RhAlF6 (R-3) | PET-OMat-S (machine-learned potential) (remark: without LO-TO splitting) | top optical phonon 628 cm-1
ordered Ga₀.₅Al₀.₅N (No. 160), +2% (101̄0) biaxial strain, out-of-plane dimension fixed | DFT-r2SCAN (remark: without LO-TO splitting) | top optical phonon 762 cm-1